trigonal Hf₂ZrC₂N in P3̄m1 was studied in DFT-r2SCAN, where its unit-cell edge length a equals 3.273 Å, its lattice constant c equals 8.031 Å, its D_calc equals 10.84 g/cc, its mean nearest-neighbor separation equals 2.287 Å and its min. internuclear distance equals 2.258 Å.

Within DFT-PBEsol, orthorhombic Hf₂ZrO in Pnna is found to have a K0 of 154 GPa.

rhombohedral Al₅P₂Sb₃ in R3m was studied in DFT-HSE06, where its unit-cell edge length a equals 4.162 Å, its lattice constant c equals 51.17 Å, its D_calc equals 3.647 g/cc, its mean nearest-neighbor separation equals 2.490 Å and its min. internuclear distance equals 2.374 Å.

orthorhombic PtSbSe in Pmn2₁ was studied in DFT-r2SCAN, where its formation enthalpy equals -0.45 eV atom⁻¹.